formula & system & theory & remark & ¹⁷O quadrupole coupling C_Q (eQV_zz/h) [MHz] & electric field gradient asymmetry parameter \\
\hline
InGaZnO$_4$ (amorphous, quench rate = 270 K/ps) & O atom (bonded to 2 Ga and 1 Zn; 3.31 Å from the defect) at interstitial H (charge -1; as H on metal; nearest metals Zn at 1.6 Å, Zn at 1.8 Å, In at 2.7 Å, Zn at 3.2 Å and Zn at 3.6 Å) & r2SCAN meta-GGA & such values missed their lab check; a learned potential made the glass; the structure isn't a minimum in HSE06; usually not the lowest form at this charge & 4.81 & 0.86 \\